Formula & Case & Method & Remark & Adsorption energy for molecular (undissociated) adsorption, negative if favourable [eV] \\
\hline
a-SiO$_2$ slab with 4.1 surface OH per nm² & WCl5 adsorbed on a full inhibitor layer of (dimethylamino)trimethylsilane (bound by SiMe3(NMe2) + H* → SiC3H9* + C2H7N; 2.8 per nm²), slab cell with a surface area of 1.45 nm² & optB88-vdW//r2SCAN+rVV10 & not checked against measurements; one patch of a glass that a learned potential made; the slab has a lower form & -0.73 \\